DFT results

| crystal | system | theory | remark | forward activation energy [eV] | activation energy of the reverse reaction starting from the adsorbed products [eV] |
|---|---|---|---|---|---|
| amorphous SiO₂ surface with an OH density of 4.1 nm⁻² | reaction O-H* + O-POCl2* → (O)2POCl* + HCl (later ligand exchange; following O-H* + POCl3 → O-POCl2* + HCl; the grafted P is bonded to one O of the surface), 1.45 nm² supercell | HSE06-D3(BJ)//r2SCAN+rVV10 | r2SCAN+rVV10 missed its lab check on barriers; one patch of a glass that a learned potential made | 2.00 | 1.96 |